We ran r2SCAN on CrU₂N₃ (space group Immm) (remark: the crystal is unstable) and found that its energy release (−ΔE) for reaction with water ice is 2.25 eV per molecule.